DFT results

| Compound | Symmetry | Case | Method | Result | expt. |
|---|---|---|---|---|---|
| MoGa7Si8O28 | P1 | - | DFT-r2SCAN | density 4.32 g/cm³; energy above competing phases 64 meV/atom; cohesive energy 5.76 eV/atom | - |
| perovskite LuGaO3 | Pnma | - | DFT-r2SCAN | density 9.12 g/cm³; energy above competing phases 35 meV/atom; cohesive energy 6.11 eV/atom | LuGaO3 (phase not stated): density = 8.8 g/cm³ |
| C3P4 | P-43m | no spin | DFT-r2SCAN | density 3.60 g/cm³; cohesive energy 4.71 eV/atom; states at Fermi level 0.086 per eV per atom | - |
| Al3ReTh2 | P6_3/mmc | - | r2SCAN+rVV10 | density 9.90 g/cm³; energy above competing phases -22 meV/atom; cohesive energy 5.74 eV/atom; states at Fermi level 0.48 per eV per atom | - |
| GeC6P2H18Cl4 | P2_1/c | - | r2SCAN+rVV10 | density 1.79 g/cm³; energy above competing phases 0 meV/atom; cohesive energy 3.77 eV/atom | - |
| NbIBr3 | Immm | - | r2SCAN+rVV10 | density 4.93 g/cm³; energy above competing phases 4 meV/atom; cohesive energy 3.48 eV/atom | - |
| Zn4KAs2P | P4/mmm | - | DFT-r2SCAN | density 4.75 g/cm³; energy above competing phases 10 meV/atom; cohesive energy 2.37 eV/atom | - |
| AlIr2Ge2 | P-3m1 | - | DFT-r2SCAN | density 11.68 g/cm³; energy above competing phases 173 meV/atom; cohesive energy 5.51 eV/atom; states at Fermi level 0.20 per eV per atom | - |
| Sc3PbB | Pm-3m | - | r2SCAN+rVV10 | density 5.80 g/cm³; energy above competing phases -33 meV/atom; cohesive energy 5.04 eV/atom; states at Fermi level 0.22 per eV per atom | - |
| Ni2PtGa | P4/mmm | - | DFT-r2SCAN | density 12.70 g/cm³; energy above competing phases -16 meV/atom; cohesive energy 4.85 eV/atom; states at Fermi level 0.46 per eV per atom | - |
| Ni7Ge4 | Imm2 | - | DFT-r2SCAN | density 8.80 g/cm³; energy above competing phases 26 meV/atom; cohesive energy 4.61 eV/atom; states at Fermi level 0.52 per eV per atom | - |
| Ga2Ca2O5 | Pbca | - | DFT-r2SCAN | density 4.37 g/cm³; energy above competing phases 5 meV/atom; cohesive energy 5.31 eV/atom | - |
| Pb4Sc10C3 | I4/mmm | - | DFT-r2SCAN | density 6.43 g/cm³; energy above competing phases 0 meV/atom; cohesive energy 5.17 eV/atom; states at Fermi level 0.42 per eV per atom | - |
| CsEr2Ag3Te5 | Cmcm | - | r2SCAN+rVV10 | density 7.06 g/cm³; energy above competing phases -9 meV/atom | - |
| PtAsS | Pca2_1 | - | DFT-r2SCAN | density 9.30 g/cm³; cohesive energy 4.28 eV/atom; states at Fermi level 0.40 per eV per atom | - |
| Mg2ZnTe3 | Cc | - | DFT-r2SCAN | density 4.30 g/cm³; energy above competing phases 13 meV/atom; cohesive energy 2.83 eV/atom | - |